According to PBEsol+SOC, rhombohedral ErPtO2 in R-3m, no. 166 (in the unit cell of ErNiO2) has a magnetic moment of 0.75 μB/atom.

According to DFT-r2SCAN, monoclinic Ti2W3Ni in C2, no. 5 (under an applied pressure of 8 GPa) has an a of 5.178 Å, a unit cell dimension b of 7.919 Å, a c of 4.986 Å, a calculated density of 13.15 g/cm3, an average distance from each atom to its closest neighbor of 2.586 Å and a d_min(Ti–first shell) of 2.585 Å.

According to mBJ, monoclinic Bi2Si2O7 in C2/m, no. 12 (biaxially strained by +1% in the (001) plane, cell otherwise fixed) has a hole effective mass mh* harmonically averaged over directions of 1.042 mₑ.

At the DFT (LDA) level, AuGaBrI3 in P1 shows a me* of 0.31 mₑ.

According to DFT-PBEsol, Au8Ag3 in C2/m has an atomic volume of 16.9 A^3/atom.

At the PET-MAD-S 1.6 (machine-learned potential) level, trigonal NaInHfF6 in P312, no. 149 (+2% (10-10) biaxial strain) shows an atomic volume of 18.7 A^3/atom.

According to DFT-PBEsol, La2CrCu3P4 in P-4m2 (remark: doubtful) has a N(E) within ~0.2 eV of EF of 0.468 states/eV per atom.

According to DFT-r2SCAN, BaCaSbH in P63mc has an atomic volume of 32.9 A^3/atom.

According to MVS, orthorhombic Sr2Ca2SiGe in Imma, no. 74 (-3% (001) biaxial strain) has a hole effective mass mh* harmonically averaged over directions of 0.381 mₑ.

According to DFT-r2SCAN, hexagonal TiPtSi in P-62m, no. 189 has a calculated density of 10.11 g/cm3, an average distance from each atom to its closest neighbor of 2.493 Å, an a of 6.387 Å, a c of 3.778 Å and a shortest Pt nearest-neighbor distance of 2.395 Å.

At the WC level, tetragonal K2TiWN4 in I-4, no. 82 shows an E_form of -1.14 eV/atom.

At the HISS+SOC level, tetragonal ZrTl2Ga in I4/mmm, no. 139 shows a calculated Eg of 0.00 eV.

According to DFT (LDA), Ru3Ir2Ni2 in R-3m (+2% biaxial strain in the (10-10) plane) has a N(E) within ~0.2 eV of EF of 1.354 states/eV per atom.

At the rMS-RPBEl level, tetragonal AuCu2In2 in I4mm, no. 107 shows a N(E) within ~0.2 eV of EF of 0.357 states/eV per atom.

At the DFT-r2SCAN level, orthorhombic TiMoAs2 in Pmc21, no. 26 (under uniaxial strain of -1% in the [001] direction) shows a N(E) within ~0.2 eV of EF of 0.397 states/eV per atom, a strain energy per atom of 1.002 meV/atom and a uniaxial stress (+ tensile, − compressive) of -1.772 GPa.

At the DFT-r2SCAN level, monoclinic Zn2Al2SiGeO8F2 in C2, no. 5 shows a hole effective mass mh* harmonically averaged over directions of 3.030 mₑ.